{"formula": "LaInCl6", "sg": "C2/c", "xc": "HSE06+D3(BJ)", "computed energy band gap [eV]": 4.9}
{"formula": "BaPb3Pd", "sg": "No. 107", "xc": "LDA", "computed energy band gap [eV]": 0.0}
{"formula": "Ge2SeSnTe2", "sg": "No. 164", "case": "ε_biax = +3% in the (11-20) plane, all other strains zero", "xc": "HSE06", "computed energy band gap [eV]": 0.2}
{"formula": "rock-salt scandium nitride", "xc": "r2SCAN", "computed energy band gap [eV]": 0.3, "measured": "band gap = 0.9 eV"}
{"formula": "F6MoZn", "sg": "No. 139", "xc": "r2SCAN", "remark": "doubtful", "computed energy band gap [eV]": 0.0}
{"formula": "Bi3CuSiSe7", "sg": "P63", "xc": "HSE06", "computed energy band gap [eV]": 1.7}
{"formula": "Ca2MoO5", "sg": "No. 5", "case": "under biaxial strain of -2.25% in the (001) plane", "xc": "HSE06", "computed energy band gap [eV]": 4.5}
{"formula": "Ce2Cl5O2", "sg": "No. 65", "case": "under biaxial strain of -2.25% in the (010) plane", "xc": "PBEsol", "computed energy band gap [eV]": 0.0}